First-principles data

At the r²SCAN level, an O vacancy near the interface of orthorhombic HfO2(100) on amorphous Al2O3 (3.9 Å into the amorphous Al2O3 from interface 2, at a site bonded to 3 Al) (remark: one site in one model; a metastable level in HSE06; the same calculation in HSE06 missed its lab check) shows a thermodynamic transition level (+1/0) with respect to the valence band maximum of orthorhombic HfO2 of 2.75 eV. According to r²SCAN, a single oxygen vacancy near the interface between (100)-oriented orthorhombic HfO2 and the amorphous SiO2 beneath it (1.8 Å into the orthorhombic HfO2 from interface 2, at a site bonded to 3 Hf) (remark: one site in one model; a metastable level in HSE06; not converged with the cell's size; the same calculation in HSE06 missed its lab check) has a thermodynamic transition level (0/-1) with respect to the valence band maximum of orthorhombic HfO2 of 4.33 eV and a thermodynamic transition level (-1/-2) with respect to the valence band maximum of orthorhombic HfO2 of 4.20 eV.